Within r2SCAN, copper(II) molybdate [P1̄] (600 K) is found to have a median mean free path of heat-carrying phonons of 9.1 nm, a median vg of heat-carrying phonons of 2.9 km s⁻¹ and a median relaxation time of heat-carrying phonons of 3.0 ps.